Simulation summary

| Formula | Space group | Theory | Isotropic aggregate VS [km s⁻¹] | Elastic-constant Debye temperature TD [K] |
|---|---|---|---|---|
| Ag3NbSe2Te2 | Cmm2 | HSE06 | 1.387 | 144.3 |
| Pd4Pt2Ge3 | Amm2 | PBEsol | 1.964 | 268.0 |
| Ti2MnFeRu4 | I4/mmm | PBEsol | 3.495 | 488.9 |
| Li2In2TeSe3 | C2 | PBEsol | 1.655 | 183.2 |
| MgLaMn2Al | I-4m2 | PBEsol | 2.644 | 330.4 |
| AlGa3SiO8 | Cm | MACE-MPA-0 (machine-learned potential) | 4.301 | 650.7 |
| Ta2Nb2Co4Si3Ge | I-42m | PBEsol | 3.589 | 486.8 |
| MgMnSn | P4/nmm | PBEsol | 2.266 | 283.1 |